## Na₆SbBi(11-20) [P-6m2, #187], slab thickness = 10.7 Å
HSE06 results
calculated smallest direct gap: 0.752 eV